At the PET-OMAD-S (machine-learned potential) level, a neutral Ge monovacancy (V_Ge) (3-fold site) in SnSi4C3Ge2 [P3m1] (30-atom supercell, referenced to the pure elements) shows a formation energy of -0.58 eV.